LAK on r2SCAN geometries run on amorphous InGaZnO4, Zn atom (bonded to 4 O; to 5 O without the defect; 2.54 Å from the defect) at an O vacancy (charge 0; the missing O was bonded to 1 In and 3 Zn; nearest metals Zn at 1.6 Å, Zn at 1.8 Å, In at 1.9 Å, Zn at 2.5 Å and Ga at 3.3 Å) (remark: such values missed their lab check; a learned potential made the glass) finished: C_Q(⁶⁷Zn) = -24.3 MHz
DFT-HSE06 run on near-interface N vacancy in Si2N2O/Si(001), within a-Si2N2O, 0.7 Å beyond interface 2, first shell of 3 Si (remark: one site in one model; one charge is only metastable; the defect moves or rebonds away from this site; this method missed its lab check) finished: +1/0 CTL with respect to the VBM of Si = 1.31 eV, (+1/0) charge transition level below the CBM of Si = -0.19 eV, (+1/0) charge transition level above the a-Si2N2O VBM = 3.07 eV, E_CBM(a-Si2N2O) − ε(+1/0) = 1.94 eV, +1/-1 CTL with respect to the VBM of Si = 1.16 eV, (+1/-1) charge transition level below the CBM of Si = -0.03 eV
RPBE on r2SCAN geometries run on TaSi2 (space group P6222), neutral Ta vacancy, rich limits set by the pure elements or spontaneous vacancies, ignoring other compounds (remark: not checked against measurements) finished: formation energy in the Ta-rich limit = 2.99 eV, formation energy in the Si-rich limit = 1.66 eV
DD-PBE0 on HSE06 geometries run on silicon, pair made of an Al substitutional and an Al substitutional (Al_Si–Al_Si), charge -1, spin 1/2, about D3d symmetry, nucleus: Si with 4 Si at 2.35 to 2.36 Å, 7.59 Å from the atom with the most spin, mean of 6 alike (remark: the isotropic part lacks core polarization) finished: isotropic part of the ²⁹Si hyperfine tensor = -2.45 MHz, ²⁹Si anisotropic hyperfine parameter b (with A∥ = a + 2b) = -0.91 MHz
LAK on r2SCAN geometries run on amorphous ternary oxide containing indium and gallium in a mole ratio of 1 to 1, O atom (bonded to 1 In and 2 Ga; 3.73 Å from the defect) at interstitial H (charge -1; as a hydroxyl; nearest metals Ga at 2.3 Å, In at 2.5 Å, In at 2.8 Å, In at 3.1 Å and In at 3.4 Å) (remark: such values missed their lab check; a learned potential made the glass; metals trap two of the electrons, and in HSE06 such forms are almost never as stable as charge +1; includes a lasting rearrangement of the glass) finished: C_Q(¹⁷O) = 5.95 MHz
r2SCAN+rVV10 run on Pca2₁ ZrO2 with Sc on 3.12% and Nb on 3.12% of the cation sites, zero external stress, single Zr30ScNbO64 SQS cell, concerted ferroelectric switching by O migration across the cation layers via Pbcm finished: volume per cation site at the transition state = 32.92 Å^3, calculated bandgap (at the transition state) = 3.8 eV
PBEsol on HSE06 geometries run on β-gallium(III) oxide, N interstitial (N_i), charge +2, spin 1/2, about C1 symmetry, nucleus: O with 1 N at 1.35 Å and 2 Ga at 2.00 to 2.21 Å, 1.35 Å from the atom with the most spin finished: isotropic ¹⁷O HFCC = -11.0 MHz, A_dip(¹⁷O) (A∥ = A_iso + 2A_dip) = -26.5 MHz, nuclear quadrupole coupling constant of ¹⁷O = -11.1 MHz, net spin within the atom's Voronoi cell = 0.153 electrons
r2SCAN+rVV10 run on SiOCH model surface of methylated a-SiO2 (2.8 Si-CH3/nm², 1.4 OH/nm²), acetone adsorbed, lateral cell area: 1.45 nm² (remark: one patch of a glass that a learned potential made; the slab may have a lower form) finished: dipole moment change per cell upon adsorption (positive end outward = positive) = 0.10 e Å, ΔZPE for adsorption = 0.06 eV, harmonic adsorption entropy at 250 °C and 1 bar = -164 J/(mol K)
ωB97M-V without VV10//ωB97X-D3(BJ) run on gaseous SbI2, name: antimony diiodide finished: μ = 1.59 D
HSE06 on r2SCAN+rVV10 geometries run on freestanding (001)-oriented film of θ-phase Al2O3 (C2/m, 4 cation layers thick), clean slab, indexed to a 11.8 × 2.9 × 5.6 Å bulk cell (remark: not checked against measurements) finished: energy of the crystal that it was cut from relative to the bulk α (corundum, R-3c) phase = 44.9 meV per cation
DFT-r2SCAN run on β-silicon nitride (space group P6_3/m), pair made of an O-for-N substitution and a C-for-Si substitution (O_N–C_Si), lowest-energy structure taken separately for each charge (remark: not checked against measurements) finished: donor level (1+/0) above E_v = 2.58 eV, dε(+1/0)/dP, referenced to the VBM = 4 meV/GPa, d[E_C − ε(+1/0)]/dP = 10 meV/GPa
r2SCAN with semicore states run on amorphous phase of In-Ga-Zn-O with 1:2:1 cation stoichiometry, O atom (bonded to 1 In and 2 Ga at 1.83 to 2.18 Å), melt-quench model no. 3, without defects (remark: such values missed their lab check; a learned potential made the glass) finished: C_Q(¹⁷O) = 5.27 MHz